{"compound": "clean β-Ga₂O₃(010) surface", "system": "surface Ga atom (bonded to 5 O; 1.8 Å below the adsorbate-free surface's top heavy atom) beside reacted SiH2I2 (split into SiH2 (on O) and 2 × I (on Ga)), at a coverage of 0.73/nm²", "method": "PBEsol ΔSCF on r2SCAN+rVV10 geometries", "remark": "its lab check passed, but had no case like this; the surface is metastable, as it has a lower form; its calibration, in a metal, may not carry over; other products may be lower", "Ga 2p3/2 binding energy (referenced to the vacuum level of the adsorbate-free surface, calibrated to one measured line) [eV]": 1123.56}